{"formula": "Li1 Na1 Po1", "sg": "P4/nmm, #129", "case": "neutral Na vacancy, 24 atoms per supercell, pure elements as reference", "xc": "r²SCAN", "ΔE_f [eV]": 2.39}
{"formula": "Co1 Cu2 Ir1 S4", "sg": "Pm, #6", "xc": "LDA+U", "hole effective mass m_h* harmonically averaged over directions [m₀]": 1.155}
{"formula": "Ba2 Mg1 O6 Sb1", "sg": "Fm-3m, #225", "case": "neutral interstitial Sb, 30 atoms per supercell, pure elements as reference", "xc": "GGA-PBEsol", "ΔE_f [eV]": 0.30}
{"formula": "Ga4 In1 N6 Sc1", "sg": "Pmm2, #25", "xc": "GGA-PBEsol", "formation energy [eV/atom]": -0.66}
{"formula": "YBiSe", "sg": "P4/nmm", "case": "(100) surface, 8.4 Å film", "xc": "HSE", "computed electronic band gap [eV]": 0.94}
{"formula": "MgBi2Te4", "sg": "R-3m", "case": "neutral Te-on-Bi antisite, 28-atom cell, from the pure elements", "xc": "r2SCAN+D3(BJ)-ATM", "remark": "doubtful: it includes the strain energy of another functional's geometry", "ΔE_f [eV]": 1.61}
{"formula": "Ca2 Ga4 Si1 Zn3", "sg": "C222, #21", "case": "Al at the Ga position (site 3 of 3), 1 in every 12 substituted", "xc": "GGA-PBEsol", "substitution energy [eV]": 0.31}
{"formula": "Ca4Mg3CoS8", "sg": "Fmm2", "xc": "GGA-PBEsol", "remark": "doubtful", "formation energy [eV/atom]": -1.50}
{"formula": "B2 Fe1 Mn1 Sc1", "sg": "I-4m2, #119", "xc": "GGA-PBEsol", "stiffness matrix element C13 [GPa]": 112.8, "stiffness matrix element C33 [GPa]": 420.9, "stiffness matrix element C44 [GPa]": 149.2, "maximum spin magnetic moment on a single atom [μB]": 1.460, "Poisson's ratio (Voigt–Reuss–Hill average)": 0.349}
{"formula": "Hf1 Ir6 Si4", "sg": "P-6m2, #187", "case": "neutral Si vacancy (6-fold site), supercell size: 33 atoms", "xc": "r²SCAN", "density of states within about 0.4 eV of the Fermi energy [states/eV per atom]": 0.356}
{"formula": "Ge1 La1 Mg2 Sn1", "sg": "I4mm, #107", "xc": "PET-MAD-S 1.6 (machine-learned potential)", "formation energy [eV/atom]": -0.61}
{"formula": "ordered TlGaS1.5Te0.25Se0.25", "sg": "Cm, #8", "xc": "HSE", "remark": "doubtful: it relaxed to a cell whose proportions differ from the given one's by over 8%", "formation energy [eV/atom]": -0.36}
{"formula": "Ag2 Ba2 In1 S2 Se4 Y1", "sg": "C2/m, #12", "xc": "MS0", "remark": "doubtful: it includes the strain energy of another functional's geometry", "energy of mixing ΔE_mix (reference states: BaYAgSSe2 and BaInAgSSe2, both in space group Cmcm) [meV/atom]": 1.176}
{"formula": "Nb2WTiO8", "sg": "Cmmm", "case": "(010) surface, 10.3 Å film", "xc": "N12", "computed electronic band gap [eV]": 0.00}
{"formula": "As3 B5 P1 Sb1", "sg": "R3m, #160", "xc": "GGA-PBEsol", "hole effective mass m_h* harmonically averaged over directions [m₀]": 0.291, "Voigt–Reuss–Hill shear modulus [GPa]": 120.3, "Hill-averaged Young's modulus [GPa]": 278.5, "stiffness matrix element C11 [GPa]": 305.4, "stiffness matrix element C12 [GPa]": 54.98}
{"formula": "HfVZrCrN4", "sg": "Pmm2", "xc": "GGA-PBEsol", "formation energy [eV/atom]": -1.33}
{"formula": "Ni2GeO4", "sg": "Fd-3m", "case": "Cl substituting for O, 1 in 32", "xc": "r²SCAN", "total spin magnetic moment of the cell [μB]": 31, "maximum spin magnetic moment on a single atom [μB]": 1.679}
{"formula": "La2Y3LuO9", "sg": "P3m1", "case": "neutral O vacancy (site 6 of 9), 45-atom cell", "xc": "r²SCAN", "avg. 1NN radial relaxation around the defect (+ outward, − inward) [Å]": 0.027, "max. displacement of host atoms [Å]": 0.070}
{"formula": "Cu3 O4 Sr1", "sg": "Pm-3n, #223", "case": "Sb at the Cu position, 1 in every 12 substituted", "xc": "vdW-DF-cx", "remark": "doubtful: it includes the strain energy of another functional's geometry", "substitution energy [eV]": -0.55}
{"formula": "Ru4 Ta5 W1(101) slab", "sg": "P4/mmm, #123", "case": "9.4 Å thick film", "xc": "BLYP", "computed electronic band gap [eV]": 0.00}
{"formula": "Pt3In", "sg": "C2/m", "case": "neutral N interstitial, 32-atom cell, Pt-rich", "xc": "PET-OMat-S (machine-learned potential)", "ΔE_f [eV]": 2.66}
{"formula": "ordered SnSi2.5Ge0.5C", "sg": "Cm, #8", "xc": "r²SCAN", "remark": "doubtful: the cell and its end members may not have kept one structure", "energy of mixing ΔE_mix (reference states: SnSi3C and SnGe3C, both in space group Cm) [meV/atom]": -32.04}
{"formula": "PtGeSb", "sg": "P21/c", "case": "(001) surface, 5.8 Å film", "xc": "GGA-PBEsol", "density of states within about 0.2 eV of the Fermi energy [states/eV per atom]": 0.238}
{"formula": "Rb2TiBr4I2", "sg": "C2/m", "case": "(010) surface, 3.7 Å film", "xc": "N12-SX", "CBM depth below vacuum [eV]": 4.05}
{"formula": "Al1 Cs1 Se2(001) slab", "sg": "C2/c, #15", "case": "22.2 Å thick film", "xc": "GGA-PBEsol", "IP [eV]": 5.19}
{"formula": "Se2 Te4 W3", "sg": "P-6m2, #187", "case": "Cl at the Te position (site 1 of 2), 1 in every 16 substituted", "xc": "HSE", "computed largest eigenvalue gap in the neighborhood of the Fermi level [eV]": 0.294, "computed E_LUMO − E_HOMO [eV]": 0.000}
{"formula": "ordered In0.5Al0.5P0.5Sb0.5(010) slab", "sg": "Cc, #9", "case": "4.2 Å thick film", "xc": "HSE", "IP [eV]": 5.77}
{"formula": "Al3Ga3P5As", "sg": "P1", "xc": "r2SCAN+D3(BJ)-ATM", "average electron effective mass [m₀]": 0.42}
{"formula": "Cl1 O2 Sb1 Sr1(100) slab", "sg": "Cmcm, #63", "case": "11.3 Å thick film", "xc": "HSE", "computed minimum vertical band gap [eV]": 2.865}
{"formula": "Ga1 O1 Ti3(110) slab", "sg": "Cmcm, #63", "case": "11.8 Å thick film", "xc": "HSE", "density of states within about 0.2 eV of the Fermi energy [states/eV per atom]": 0.506}
{"formula": "Ge2 W1", "sg": "I4/mmm, #139", "xc": "HSE", "density of states within about 0.4 eV of the Fermi energy [states/eV per atom]": 0.149}
{"formula": "Ag1 Ni8 Pd1 Sr2", "sg": "P-6m2, #187", "xc": "BEEF-vdW", "density of states within about 0.4 eV of the Fermi energy [states/eV per atom]": 1.119, "near-E_F spin polarization [%]": -46.50, "maximum spin magnetic moment on a single atom [μB]": 0.528}